[RPBE] (211)-oriented ditungsten boride surface in I4/mcm, No. 140, slab: large: E_ads of CO (RPBE) = -1.766 eV